DFT results

crystal; space group; functional; result
PtIr2(NH3)10Cl10; C2/m; r²SCAN+rVV10 shifted to the HSE06 gap; "index of refraction along b at a wavelength of 589 nm 1.88; refractive index at 589 nm for light polarized at 33° to a 1.91; refractive index at 589 nm at 24° to the c axis 2.17"
K3Tb2BiTe6; C2/m; r²SCAN+rVV10; formation enthalpy -1.35 eV/atom
Ba4AsPI2; P2/m; HSE06; computed VBM–CBM gap 1.81 eV
Ba5Bi2P; C2/c; r²SCAN+rVV10; computed VBM–CBM gap 0.00 eV
CaCuAu11; C2/m; r2SCAN; "optical dielectric constant (real part, 633 nm) -10; optical dielectric constant (imaginary part, 633 nm) 9.3"
LiAlSeS; Cc; r²SCAN shifted to the HSE06 gap; "refractive index at 589 nm at 17° to the c axis 2.15; index of refraction along b at a wavelength of 589 nm 2.17; refractive index at 589 nm for light polarized at 54° to a 2.19"
ordered Sc3AsTe1.5S0.5; C2/m; r2SCAN; "scandium 3d density of states at the Fermi energy per eV per scandium atom 0.77; arsenic 4s density of states at the Fermi energy per eV per arsenic atom 0.005; arsenic 4p density of states at the Fermi energy per eV per arsenic atom 0.043; tellurium 5s density of states at the Fermi energy per eV per tellurium atom 0.004; tellurium 5p density of states at the Fermi energy per eV per tellurium atom 0.070; sulfur 3p density of states at the Fermi energy per eV per sulfur atom 0.032"
Y2GeO5; C2/c; r²SCAN shifted to the HSE06 gap; "photon energy at which the direct absorption coefficient reaches 1 μm⁻¹ 6.13 eV; computed absorption onset energy minus bandgap 0.27 eV; photon energy at which the direct absorption coefficient reaches 10 μm⁻¹ 6.86 eV; linear absorption coefficient (direct transitions, 589 nm) 0.00 per μm; theoretical maximum power conversion efficiency of a 0.5 μm thick solar cell from direct absorption 0.0 %"